AB-type thermal ALD of Ru on Ru(0001) (A = CpRu(CO)2Me, B = O2) (doses: 10 Pa for 2 s then 100 Pa for 10 s, with 5 s purges) was studied in a mean-field microkinetic model on optB88-vdW//rev-vdW-DF2 (worse than guessing on published processes) (remark: this model missed its lab check; the model has no sink for the precursor's carbon, so any that stays limits growth; no growth of Ru, with solid RuO2 favoured; that may be false, as this functional puts deposition too far uphill), where its net GPC (Ru, 100 °C) equals 0.00 atoms/nm² and its net GPC (Ru, 200 °C) equals 0.00 atoms/nm².